formula & symmetry & system & method & remark & result \\
\hline
Ag$_{3}$Sn(0001) surface & P6$_{3}$/mmc & 4.7 Å thin film & DFT (PBEsol) & - & work function 4.42 eV \\
Sr$_{4}$Cu$_{3}$Ga & Pmm2 & neutral strontium vacancy (next to 7 Cu and 6 Sr), 32-atom supercell, referenced to the pure elements & DFT (PBEsol) & - & formation energy 1.77 eV \\
In$_{5}$Ga$_{2}$P$_{5}$As$_{2}$ & Imm2 & substitutional silicon on the arsenic site (next to 4 In), 1 in every 4 substituted & DFT (r2SCAN) & doubtful & substitution energy 1.68 eV \\
RuIrO4 & I41md & (110) surface, 4.5 Å film & DFT (LDA) & - & density of states within about 0.2 eV of the Fermi level 0.870 states/eV per atom \\
Ga$_{2}$Al$_{2}$P$_{3}$Sb & P3m1 & - & DFT (PBEsol) & - & bulk modulus 74 GPa \\
Ni6BSi2 & P31m & Ge substituting for Si, 1 in 6 & r2SCAN+SOC & - & substitution energy 0.87 eV \\
HfSn$_{4}$Se$_{10}$ & C2/m & substitutional antimony on the selenium site (site 4 of 5), 1 in every 20 substituted & r2SCAN+D3(BJ) & doubtful: a label or description may not fit the structure that was computed & mean distance from the doped site to its 3 nearest neighbours 2.825 Å \\
SnSiGe$_{2}$ & P$\bar{4}$m2 & neutral tin-on-silicon antisite, 32-atom supercell, referenced to the pure elements & hybrid DFT (HSE06) & doubtful: it includes the strain energy of another functional's geometry & formation energy -0.01 eV \\